DFT results

NiIrRuPdSi$_8$ (P2/m, monoclinic) | DFT-r2SCAN | mean distance from Ru to its 8 nearest neighbours 2.415 Å | mean distance from Pd to its 8 nearest neighbours 2.494 Å